AgZn₂InO₄ in I-42m, -2% strain applied along the [110] axis by r²SCAN+D4+SOC -> mean atomic volume 13.6 Å^3/atom
MgZnIn in F-43m by PET-OMat-S (machine-learned potential) -> mean atomic volume 22.4 Å^3/atom